First-principles data

ScNi₄As₂ in P4₂/mnm, tetragonal | r2SCAN | theoretical density 7.76 g/cm^3 | energy relative to competing phases -20 meV/atom | E_coh 4.65 eV per atom | N(E_F) 0.62 per eV per atom